Computed values

monoclinic IrRa3LiO6 (C2/c, #15)
functional: r²SCAN
electron effective mass: 10.00 m₀

tetragonal Sn3Pt4Ca2Sb (P-4m2, #115)
functional: r²SCAN
real part of the dielectric function at 633 nm: -7.8
imaginary relative permittivity (2nk) at 633 nm: 13

TaWB (Cmcm)
functional: r²SCAN
principal EFG component Vzz at the B site: 0.36 ×10²¹ V/m²
η of the EFG at B: 0.79
absolute value of the nuclear quadrupole coupling constant of boron: 0.358 MHz
highest B NQR frequency: 0.197 MHz

monoclinic Sn3Bi2S6 (C2/m, #12)
functional: r²SCAN+rVV10 shifted to the HSE06 gap
calculated onset–gap separation (E_onset − E_gap): 0.41 eV
direct absorption edge (α = 10 μm⁻¹): 1.55 eV
optical absorption coefficient for vertical transitions at a wavelength of 589 nm: 28 per μm
theoretical maximum power conversion efficiency of a 0.5 μm thick solar cell from direct absorption: 10.9 %

tetragonal SnZn4La2Ge3 (P-4m2, #115)
functional: r²SCAN
germanium 4p density of states at the Fermi energy per eV per germanium atom: 0.18

monoclinic W2Y2O7 (C2/m, #12)
functional: r²SCAN+U
calculated band-gap energy: 1.42 eV

monoclinic AuFe2TlI8 (C2/m, #12)
functional: r²SCAN+U+rVV10
mean Bader basin volume V_Bader of Tl: 34.8 Å3
mean Bader basin volume V_Bader of Fe: 14.6 Å3
mean Bader basin volume V_Bader of Au: 23.8 Å3
mean Bader basin volume V_Bader of I: 47.1 Å3

ScIr2Sn2 (Pmmn)
functional: r²SCAN
average net Bader charge per Sc atom: 1.63 e
average net Bader charge per Ir atom: -1.42 e
average net Bader charge per Sn atom: 0.60 e